low-cristobalite SiO2(101) (single-silanol coverage: 4.9 nm⁻²), band of the bend of OH bonded to Si (mixed with the Si-O stretch of OH bonded to Si; motion of the slab's own bonds; 3 modes per cell) at the reacting site before the step O-HfBr3* + H2O → O-HfBr2(OH)* + HBr (earlier: HfBr4 binds at O-H and loses Br as HBr), cell covering 1.6 square nanometres; r2SCAN+rVV10 (remark: less sure, as it couples to atoms that were held); contrib. of named motion to band 56 %